## Y₅Al₃C₄ (space group P4/mbm, No. 127), substitutional boron on the carbon site (next to 2 Al), 6.25% B doping
r2SCAN meta-GGA results
a: 10.92 Å
unit-cell parameter c: 3.536 Å
average distance from the dopant site to its 2 nearest neighbors: 2.121 Å
relative change in mean atomic volume: 0.922 %

## Al₄N₂PAs (space group P3m1, No. 156)
r2SCAN meta-GGA results
a: 3.526 Å
unit-cell parameter c: 11.51 Å